Computed values

crystal & case & functional & remark & result \\
\hline
α-Ga2O3 (R-3c) with Nb on 6.25% of the Ga sites (2.6×10²¹ cm⁻³) & periodic array of neutral dopants, at the undoped r2SCAN lattice, no spin-orbit coupling & TASK on r2SCAN geometries & not checked against measurements & dopant-induced VB edge shift (host-core reference) -0.080 eV; unfolded spectral weight of the valence band maximum 94 %; Nb character of the VBM 0.3 %; minority-spin VBM minus majority-spin VBM 0.009 eV; conduction-band shift ΔE$_c$ relative to the undoped crystal, aligned at the host cores 0.212 eV; spectral weight retained by the conduction band edge 93 % \\
AlP (F-43m) with Cd on 6.25% of the Al sites (1.5×10²¹ cm⁻³) & periodic array of neutral dopants, at the undoped r2SCAN lattice, no spin-orbit coupling & r2SCAN meta-GGA & not checked against measurements & dopant-induced VB edge shift (host-core reference) 0.223 eV; unfolded spectral weight of the valence band maximum 77 %; Cd character of the VBM 7.3 %; conduction-band shift ΔE$_c$ relative to the undoped crystal, aligned at the host cores 0.117 eV; spectral weight retained by the conduction band edge 96 %; CBM weight on Cd 3.3 % \\
ZnSe (F-43m) with 6.25% of the Se atoms replaced by Br (1.4×10²¹ cm⁻³) & periodically repeated neutral dopants, lattice constants fixed at the undoped r2SCAN values, no SOC & r2SCAN meta-GGA & not checked against measurements & dopant-induced VB edge shift (host-core reference) -0.117 eV; unfolded spectral weight of the valence band maximum 95 %; Br character of the VBM 1.7 %; conduction-band shift ΔE$_c$ relative to the undoped crystal, aligned at the host cores -0.118 eV; spectral weight retained by the conduction band edge 99 %; CBM weight on Br 2.1 % \\
Al-site-doped AlAs (F-43m) with 6.8×10²⁰ C atoms per cm³ (3.12% of that sublattice) & periodically repeated neutral dopants, lattice constants fixed at the undoped r2SCAN values, no SOC & LAK on r2SCAN geometries & not checked against measurements & dopant-induced VB edge shift (host-core reference) 0.023 eV; unfolded spectral weight of the valence band maximum 97 %; C character of the VBM 0.6 %; minority-spin VBM minus majority-spin VBM 0.017 eV; conduction-band shift ΔE$_c$ relative to the undoped crystal, aligned at the host cores -0.024 eV; spectral weight retained by the conduction band edge 91 % \\
AlAs (F-43m) with 6.25% of the Al atoms replaced by Cd (1.4×10²¹ cm⁻³) & periodically repeated neutral dopants, lattice constants fixed at the undoped r2SCAN values, no SOC & r2SCAN meta-GGA & not checked against measurements & dopant-induced VB edge shift (host-core reference) 0.201 eV; unfolded spectral weight of the valence band maximum 82 %; Cd character of the VBM 6.4 %; conduction-band shift ΔE$_c$ relative to the undoped crystal, aligned at the host cores 0.108 eV; spectral weight retained by the conduction band edge 97 %; CBM weight on Cd 3.1 % \\
N-substituted 4H-SiC (P63mc, dopant concentration 3.8×10²⁰ cm⁻³, 0.781% of Si positions) & dopants: neutral and periodic, site: quasi-cubic, neighbors: 4 C, lattice: undoped r2SCAN, site symmetry: m, SOC: off & TASK on r2SCAN geometries & not checked against measurements; another form is close in energy, and other methods may prefer it & dopant-induced VB edge shift (host-core reference) -0.005 eV; unfolded spectral weight of the valence band maximum 85 %; N character of the VBM 0.7 %; minority-spin VBM minus majority-spin VBM -0.057 eV; conduction-band shift ΔE$_c$ relative to the undoped crystal, aligned at the host cores 0.001 eV; spectral weight retained by the conduction band edge 92 % \\
InGaZnO$_4$ (space group R3m) doped with 1.4×10²¹ cm⁻³ Te on 11.1% of the Ga sites & non-SOC calculation, crystal with distinct Ga and Zn layers, ordered array of charge-neutral dopants, local symmetry C$_s$, undoped lattice constants from r2SCAN & TASK on r2SCAN geometries & not checked against measurements; another form is close in energy, and other methods may prefer it & dopant-induced VB edge shift (host-core reference) 0.010 eV; unfolded spectral weight of the valence band maximum 90 %; Te character of the VBM 0.5 %; minority-spin VBM minus majority-spin VBM 0.012 eV \\
GaP (F-43m) with Si on 6.25% of the Ga sites (1.5×10²¹ cm⁻³) & periodic array of neutral dopants, at the undoped r2SCAN lattice, no spin-orbit coupling & LAK on r2SCAN geometries & not checked against measurements & dopant-induced VB edge shift (host-core reference) -0.111 eV; unfolded spectral weight of the valence band maximum 97 %; Si character of the VBM 0.7 %; conduction-band shift ΔE$_c$ relative to the undoped crystal, aligned at the host cores -0.159 eV; spectral weight retained by the conduction band edge 95 %; CBM weight on Si 6.1 % \\
Ga-site-doped GaAs (F-43m) with 3.4×10²⁰ Hf atoms per cm³ (1.56% of that sublattice) & periodically repeated neutral dopants, lattice constants fixed at the undoped r2SCAN values, no SOC & LAK on r2SCAN geometries & not checked against measurements & dopant-induced VB edge shift (host-core reference) -0.049 eV; unfolded spectral weight of the valence band maximum 97 %; Hf character of the VBM 1.2 %; minority-spin VBM minus majority-spin VBM 0.003 eV; conduction-band shift ΔE$_c$ relative to the undoped crystal, aligned at the host cores 0.017 eV; spectral weight retained by the conduction band edge 95 % \\
2H-WSe2 (P63/mmc) with P on 1% of the Se sites (3.2×10²⁰ cm⁻³) & bulk layered crystal, periodic array of neutral dopants, at the undoped r2SCAN+rVV10 lattice, no spin-orbit coupling & LAK on r2SCAN+rVV10 geometries & not checked against measurements & dopant-induced VB edge shift (host-core reference) 0.067 eV; unfolded spectral weight of the valence band maximum 93 %; P character of the VBM 2.9 %; conduction-band shift ΔE$_c$ relative to the undoped crystal, aligned at the host cores 0.017 eV; spectral weight retained by the conduction band edge 99 %; CBM weight on P 0.1 % \\
In$_2$O$_3$:Br (Ia-3, [Br] = 9.5×10²⁰ cm⁻³, 2.08% of O sites) & periodically repeated neutral dopants, lattice constants fixed at the undoped r2SCAN values, no SOC & TASK on r2SCAN geometries & not checked against measurements & dopant-induced VB edge shift (host-core reference) -0.030 eV; unfolded spectral weight of the valence band maximum 96 %; Br character of the VBM 1.3 %; conduction-band shift ΔE$_c$ relative to the undoped crystal, aligned at the host cores -0.063 eV; spectral weight retained by the conduction band edge 98 %; CBM weight on Br 0.9 % \\
In-site-doped InP (F-43m) with 6.1×10²⁰ Tl atoms per cm³ (3.12% of that sublattice) & ordered neutral dopants, r2SCAN+rVV10 lattice parameters of the pristine host, spin-orbit coupling neglected & TASK on r2SCAN geometries & not checked against measurements & dopant-induced VB edge shift (host-core reference) 0.016 eV; unfolded spectral weight of the valence band maximum 100 %; Tl character of the VBM 1.0 %; conduction-band shift ΔE$_c$ relative to the undoped crystal, aligned at the host cores -0.094 eV; spectral weight retained by the conduction band edge 89 %; CBM weight on Tl 8.4 % \\
MgZnO$_2$ (Pmc2₁) containing 6.6×10²⁰ cm⁻³ Nb dopants on Mg sites (Nb occupancy of 3.12% of the Mg sites) & ordered alloy, periodic dopants in charge state q = 0, undoped lattice parameters from r2SCAN, w/o SOC & r2SCAN meta-GGA & not checked against measurements & dopant-induced VB edge shift (host-core reference) -0.015 eV; unfolded spectral weight of the valence band maximum 93 %; Nb character of the VBM 0.0 %; minority-spin VBM minus majority-spin VBM 0.002 eV; conduction-band shift ΔE$_c$ relative to the undoped crystal, aligned at the host cores -0.042 eV; spectral weight retained by the conduction band edge 98 % \\
InGaZnO4 (R3m) with Sr on 11.1% of the Zn sites (1.4×10²¹ cm⁻³) & crystal with Ga and Zn in separate layers, periodic array of neutral dopants, at the undoped r2SCAN lattice, no spin-orbit coupling & r2SCAN meta-GGA & not checked against measurements & dopant-induced VB edge shift (host-core reference) -0.073 eV; unfolded spectral weight of the valence band maximum 84 %; Sr character of the VBM 0.7 %; conduction-band shift ΔE$_c$ relative to the undoped crystal, aligned at the host cores 0.081 eV; spectral weight retained by the conduction band edge 95 %; CBM weight on Sr 0.5 % \\
F-doped 2H-WS$_2$ (P63/mmc, 6.25% of S sites substituted, 2.3×10²¹ cm⁻³) & no SOC, bulk layered, periodic neutral dopants at the undoped r2SCAN+rVV10 lattice constants, m site & HSE06 on r2SCAN+rVV10 geometries & not checked against measurements; another form is close in energy, and other methods may prefer it & dopant-induced VB edge shift (host-core reference) -0.049 eV; unfolded spectral weight of the valence band maximum 95 %; F character of the VBM 0.6 %; minority-spin VBM minus majority-spin VBM 0.054 eV; conduction-band shift ΔE$_c$ relative to the undoped crystal, aligned at the host cores -0.010 eV; spectral weight retained by the conduction band edge 67 % \\
InAlP$_2$:Ge (P-4m2, 12.5% of Al sites, [Ge] = 1.4×10²¹ cm⁻³) & ordered alloy, periodic dopants in charge state q = 0, undoped lattice parameters from r2SCAN, w/o SOC & r2SCAN meta-GGA & not checked against measurements & dopant-induced VB edge shift (host-core reference) -0.028 eV; unfolded spectral weight of the valence band maximum 99 %; Ge character of the VBM 0.7 %; minority-spin VBM minus majority-spin VBM 0.029 eV; conduction-band shift ΔE$_c$ relative to the undoped crystal, aligned at the host cores -0.037 eV; spectral weight retained by the conduction band edge 99 % \\
ZnO in the P63mc structure containing 5.9×10²⁰ iodine impurities per cubic centimeter on 1.39% of the oxygen lattice positions & periodically repeated neutral dopants, lattice constants fixed at the undoped r2SCAN values, no SOC & r2SCAN meta-GGA & not checked against measurements & dopant-induced VB edge shift (host-core reference) 0.007 eV; unfolded spectral weight of the valence band maximum 95 %; I character of the VBM 0.4 %; conduction-band shift ΔE$_c$ relative to the undoped crystal, aligned at the host cores 0.018 eV; spectral weight retained by the conduction band edge 97 %; CBM weight on I 0.7 % \\
GaSb (F-43m) with Mg on 1.56% of the Ga sites (2.7×10²⁰ cm⁻³) & periodic array of neutral dopants, at the undoped r2SCAN+rVV10 lattice, no spin-orbit coupling & r2SCAN meta-GGA & not checked against measurements & dopant-induced VB edge shift (host-core reference) 0.032 eV; unfolded spectral weight of the valence band maximum 98 %; Mg character of the VBM 0.2 %; conduction-band shift ΔE$_c$ relative to the undoped crystal, aligned at the host cores 0.036 eV; spectral weight retained by the conduction band edge 96 %; CBM weight on Mg 0.0 % \\
CdTe (F-43m) with I on 3.12% of the Te sites (4.5×10²⁰ cm⁻³) & periodic array of neutral dopants, at the undoped r2SCAN+rVV10 lattice, no spin-orbit coupling & r2SCAN meta-GGA & not checked against measurements & dopant-induced VB edge shift (host-core reference) -0.055 eV; unfolded spectral weight of the valence band maximum 98 %; I character of the VBM 0.8 %; conduction-band shift ΔE$_c$ relative to the undoped crystal, aligned at the host cores -0.051 eV; spectral weight retained by the conduction band edge 100 %; CBM weight on I 0.9 % \\
InGaZnO4 (R3m) with Sb on 11.1% of the Ga sites (1.4×10²¹ cm⁻³) & crystal with Ga and Zn in separate layers, periodic array of neutral dopants, at the undoped r2SCAN lattice, site symmetry m, no spin-orbit coupling & LAK on r2SCAN geometries & not checked against measurements; another form is close in energy, and other methods may prefer it & dopant-induced VB edge shift (host-core reference) 0.001 eV; unfolded spectral weight of the valence band maximum 97 %; Sb character of the VBM 0.1 % \\
α-Ga2O3 (R-3c) with Hf on 3.12% of the Ga sites (1.3×10²¹ cm⁻³) & periodic array of neutral dopants, at the undoped r2SCAN lattice, no spin-orbit coupling & LAK on r2SCAN geometries & not checked against measurements & dopant-induced VB edge shift (host-core reference) -0.063 eV; unfolded spectral weight of the valence band maximum 96 %; Hf character of the VBM 0.1 %; conduction-band shift ΔE$_c$ relative to the undoped crystal, aligned at the host cores 0.048 eV; spectral weight retained by the conduction band edge 98 %; CBM weight on Hf 0.6 % \\
cubic SiC (3C, F-43m) doped with 7.6×10²⁰ cm⁻³ Se (1.56% of the C sites) & periodically repeated neutral dopants, lattice constants fixed at the undoped r2SCAN values, no SOC & LAK on r2SCAN geometries & not checked against measurements & dopant-induced VB edge shift (host-core reference) -0.036 eV; unfolded spectral weight of the valence band maximum 99 %; Se character of the VBM 1.0 %; conduction-band shift ΔE$_c$ relative to the undoped crystal, aligned at the host cores -0.165 eV; spectral weight retained by the conduction band edge 98 %; CBM weight on Se 1.8 % \\
ZnO in the P63mc structure containing 5.9×10²⁰ yttrium impurities per cubic centimeter on 1.39% of the zinc lattice positions & periodically repeated neutral dopants, lattice constants fixed at the undoped r2SCAN values, no SOC & LAK on r2SCAN geometries & not checked against measurements & dopant-induced VB edge shift (host-core reference) -0.015 eV; unfolded spectral weight of the valence band maximum 96 %; Y character of the VBM 0.0 %; conduction-band shift ΔE$_c$ relative to the undoped crystal, aligned at the host cores 0.015 eV; spectral weight retained by the conduction band edge 98 %; CBM weight on Y 1.0 % \\
MgZnO$_2$ (Pmc21) with 3.12% of the O sites occupied by F (1.3×10²¹ cm⁻³) & ordered alloy, periodic array of neutral dopants, site beside 2 Mg and 2 Zn, at the undoped r2SCAN lattice, site symmetry m, no spin-orbit coupling & TASK on r2SCAN geometries & not checked against measurements; another form is close in energy, and other methods may prefer it & dopant-induced VB edge shift (host-core reference) -0.035 eV; unfolded spectral weight of the valence band maximum 90 %; F character of the VBM 0.0 %; conduction-band shift ΔE$_c$ relative to the undoped crystal, aligned at the host cores -0.177 eV; spectral weight retained by the conduction band edge 99 %; CBM weight on F 1.0 % \\